Fe2CoPtNi2 [P4mm, no. 99] / MACE-MPA-0 (machine-learned potential) (remark: without LO-TO splitting) / highest zone-center phonon 231 cm-1
SmCo2Si2 [I4/mmm] / DFT (PBEsol) / lattice constant a 3.856 Å / lattice constant c 9.918 Å / density 7.307 g/cm³ / mean distance to the nearest neighbour 2.408 Å / shortest distance between two atoms 2.253 Å